Simulation summary

formula & space group & system & method & remark & result \\
\hline
InGaZnO4 in the amorphous state & - & Ga atom (bonded to 4 O at 1.81 to 1.86 Å), defect-free, melt-quenched sample 8 & HSE06 on r2SCAN geometries & such values missed their lab check; a learned potential made the glass; the sign means little, as η is near 1 & quadrupole coupling C_Q of ⁷¹Ga -14.8 MHz \\
gas-phase ion-pair formation e⁻ + Ni(dmap)2 → Ni(dmap)⁻ + dmap⁺ (rearranged) + e⁻ & - & dmap: 1-dimethylamino-2-propoxo & PBE0-D3(BJ)//ωB97X-D3(BJ) & not checked against measurements; a ground state's spin is unsure & thermochemical threshold energy at 0 K 8.83 eV \\
amorphous oxide of In and Ga in the atomic ratio 1:1 & - & O atom (bonded to 1 In and 2 Ga at 1.83 to 2.27 Å), defect-free, melt-quenched sample 3 & LAK on r2SCAN geometries & such values missed their lab check; a learned potential made the glass & quadrupole coupling C_Q of ¹⁷O 5.10 MHz \\
the gas-phase ion-pair formation e⁻ + NbOCl3 → NbCl3⁺ + O⁻ + e⁻ & - & - & B2GP-PLYP-D3(BJ)//ωB97X-D3(BJ) & not checked against measurements & thermochemical threshold energy at 0 K 14.29 eV \\
capacitor stack at 0 V (film: wurtzite AlN (0001), both electrodes: Hf (0001)) & - & 8 cation planes thick, hcp Hf strained to fit the film, single domain & TASK on r2SCAN+rVV10 geometries & the same calculation in r2SCAN+rVV10 missed its lab check; an interface reacted; includes any change in the interface's bonding & change in the electron barrier on polarization switching (pointing away from the electrode minus toward it) -0.44 eV \\
bare MgO(100) & - & surface O atom (bonded to 4 Mg, and to Hf of the adsorbate; 0.4 Å above the adsorbate-free surface's top heavy atom) beside intact adsorbed Hf(NMe2)4, coverage 0.71 per nm² & HSE06 ΔSCF on r2SCAN+rVV10 geometries & its lab check passed, but had no case like this & core-level O 1s binding energy (from the vacuum level of the adsorbate-free surface, calibrated to one measured line) 533.97 eV; core-level O 1s binding-energy shift (relative to the substrate's own line) 0.28 eV \\
Be & P63/mmc & extrinsic stacking fault on (0001) & r2SCAN & rough & expansion normal to the fault 0.09 Å \\
ligand-exchange equilibrium [Hf(OH)4(H2O)2] + CH4N2O ⇌ [Hf(CH4N2O)(OH)4(H2O)] + H2O in water & - & ligand, in any protonation state: urea & ωB97M-V/SMD//B3LYP-D4 with 12 explicit outer waters & not checked against measurements, and ωB97M-V/SMD's mean absolute error on binding constants is 1.8 log units & log10 of the equilibrium constant at 25 °C 1.2; standard Gibbs energy of reaction at 25 °C -7.0 kJ/mol \\
surface reaction BH3* → BH2* + H* over Ru(0001) in the presence of 2.5 adsorbed acac groups per nm² & - & 1.59 nm² cell, acac: acetylacetonate & optB88-vdW//rev-vdW-DF2 & the same calculation in rev-vdW-DF2 missed its lab check on clean surfaces' barriers; the top lies below the separated reactants or products & activation barrier from the adsorbed reactant 0.22 eV; reverse activation barrier from the separately adsorbed products -0.03 eV \\
reaction Mo(C6H6)2(g) + 3 (CH3)2NNH2(g) → Mo(s) + 3 CH3NCH2(g) + 9/2 C2H4(g) + 3 HCN(g) & - & - & ωB97M(2) with measured sublimation enthalpies & the same calculation in ωB97M-V missed its lab check & reaction enthalpy at 298 K 3.81 eV \\
amorphous oxide of In and Zn in the atomic ratio 1:3 & - & Zn atom (bonded to 4 O; 3.27 Å from the defect) at an O vacancy holding one H (charge -1; as H on metal; the missing O was bonded to 1 In and 3 Zn; nearest metals In at 1.4 Å, Zn at 1.8 Å, Zn at 2.1 Å, Zn at 2.7 Å and Zn at 3.3 Å) & r2SCAN & not checked against measurements; a learned potential made the glass; it may ionize in a larger cell; metals trap two of the electrons, and in HSE06 such forms are almost never as stable as charge +1; without the cell's charged background, about 0.2 eV higher per unit of positive charge; with the core hole its sign may differ & initial-state Zn 1s binding-energy shift (relative to its element's mean in the defect-free film) 0.18 eV; initial-state Zn 1s binding-energy shift (relative to the same atom without the defect) 0.00 eV \\
low quartz (silica) & - & substitutional Be on the Si site (Be_Si), charge -1, spin 1/2, about C1 symmetry, nucleus: O with 2 Si at 1.61 to 1.63 Å, 4.8 Å from the atom with the most spin & PBEsol on HSE06 geometries & - & isotropic ¹⁷O hyperfine coupling a -7.46 MHz; axial ¹⁷O hyperfine coupling b (A∥ = a + 2b) -5.34 MHz; quadrupole coupling eQVzz/h of ¹⁷O -5.21 MHz; net spin on the atom (in its Voronoi cell) 0.032 electrons \\
hydroxylated anatase TiO2(001), with 4.7 terminal OH per nm² & - & surface Ti atom (bonded to 5 O, and to O of the adsorbate; 1.5 Å below the adsorbate-free surface's top heavy atom) beside the adsorbed product of the step O-H* + MoO2Cl2 → O-MoO2Cl* + HCl, coverage 0.78 per nm² & PBEsol ΔSCF on r2SCAN+rVV10 geometries & its lab check passed, but had no case like this; the real surface's full reconstruction is left out; the product may have lower forms; less sure for a transition metal in a compound & core-level Ti 2p3/2 binding-energy shift (relative to the substrate's own line) -0.12 eV \\
organosilicate glass (SiCOH) with one methyl group to each Si (modelled as Si22C22O33H66) & - & one HF molecule, at one cell's bottleneck, centred 1.2 Å from the nearest atom of the undisturbed glass, closest contact H to O 1.58 Å & transition-state theory on r2SCAN+rVV10 & not checked against measurements; the glass is a bond-switching model; may hold only below about 10^3 Pa; one of the path's saddles is unconfirmed, so the barrier may be too low; a lower path may be missing; uncertain by an order of magnitude or more; a real film may be far more permeable & log10 of the permeability in mol/(m s Pa) (that cell's, dilute gas, 25 °C) -12.0 \\
cubic BAs & F-43m & interstitial Zn, charge +2, no free-carrier scattering, 1e20 defects/cm³ & HSE06 (partly with r2SCAN force constants) + T-matrix and Boltzmann transport & the same calculation in r2SCAN missed its lab check on dopants that give free carriers & mean phonon-defect scattering rate (1.5 THz) 0.34 ns⁻¹; mean phonon-defect scattering rate (2 THz) 1.4 ns⁻¹; mean phonon-defect scattering rate (3 THz) 20 ns⁻¹; mean phonon-defect scattering rate (4 THz) 130 ns⁻¹; mean phonon-defect scattering rate (6 THz) 90 ns⁻¹; mean phonon-defect scattering rate (8 THz) 64 ns⁻¹ \\
gaseous SnCl2(NMe2)2 & - & name: dichlorobis(dimethylamido)tin & binary-encounter-Bethe (BEB) theory on Hartree-Fock orbitals with an ωB97M-V threshold & not checked against measurements & total electron-impact ionization cross section at 10 eV 0.230 Å²; total electron-impact ionization cross section at 12 eV 0.762 Å²; total electron-impact ionization cross section at 15 eV 2.76 Å²; total electron-impact ionization cross section at 20 eV 8.06 Å²; total electron-impact ionization cross section at 30 eV 16.0 Å²; total electron-impact ionization cross section at 50 eV 22.7 Å² \\